DFT results

GGA-PBEsol gives the (11-20) surface of ilmenite-type MgGeO3 [R-3] (5.0 Å film) a surface energy per unit area of 1.3 J/m^2.